Q: What does GAM give for V₈In in C2/m?
A: The volume is 14 Å³ per atom.

Q: What does r²SCAN+rVV10 give for a neutral Cu interstitial in Pt5SSe4Te5 in P3m1 (45-atom cell, from the pure elements)?
A: The defect formation energy is 0.9 eV.

Q: What does GGA-PBEsol give for the (100) facet of TiNi₈ in I4/mmm (14.9 Å slab)?
A: The density of states within about 0.2 eV of the Fermi level is 1.392 states/eV per atom, the spin polarisation near the Fermi level is -54.24 % and the largest spin moment on one atom is 0.648 μB.

Task: estimate the r2SCAN meta-GGA result for the (100) facet of Ti₃MoIr₂ in Cmmm (8.7 Å slab).
Answer: work function 4.7 eV

Task: estimate the GGA-PBEsol result for a neutral palladium vacancy defect (site 3 of 4) in MgTi₂Pd₉ in P4/mmm (calculated in a cell of 48 atoms).
Answer: density of states within about 0.4 eV of the Fermi level 0.590 states/eV per atom

Task: estimate the rev-vdW-DF2 result for Bi substituting for Sn in Sr2CaSnTe4 in P2/m (1 in 4) (remark: doubtful: it includes the strain energy of another functional's geometry).
Answer: substitution energy 1.4 eV

Q: What does LDA+U give for palladium substituting for zinc (site 3 of 3) in 6H-zinc monosulfide (1 in every 18 substituted) (remark: doubtful: the moment doesn't fit the electron count, so bands are partly filled on this k-mesh)?
A: The net spin moment of the cell is 1.681 μB and the largest spin moment on one atom is 0.702 μB.

Q: What does GGA-PBEsol give for a neutral indium vacancy defect (site 1 of 2) in Sc₃In₂Al₃N₈ in P3m1 (calculated in a cell of 48 atoms) (remark: doubtful: the moment doesn't fit the electron count, so bands are partly filled on this k-mesh)?
A: The calculated widest gap near the Fermi level is 1.335 eV and the calculated gap between filled and empty levels is 0.000 eV.

Task: estimate the r²SCAN+SOC result for a neutral In-on-Sc antisite (next to 8 Au, 3 In and 3 Sc) in Sc2Au3In in P-3m1 (36-atom cell, from the pure elements) (remark: doubtful: it includes the strain energy of another functional's geometry).
Answer: defect formation energy 1.8 eV

Task: estimate the HISS result for a (100)-cut slab of V₂MoAu (roughly 9 angstroms thick, using the ordered phase's crystallographic axes) (remark: doubtful: the cells may be in different spin or electronic states, so their differences needn't come from the stated change).
Answer: density of states within about 0.2 eV of the Fermi level 0.514 states/eV per atom

Task: estimate the DFT-LDA result for lead substituting for bismuth (3-fold site) in Bi₄As₃ in R-3m (1 in every 16 substituted).
Answer: substitution energy -0.2 eV

Task: estimate the HSE06 hybrid DFT result for the (11-20) facet of BaSrF₂ in R-3m (11.0 Å slab).
Answer: density of states within about 0.2 eV of the Fermi level 0.218 states/eV per atom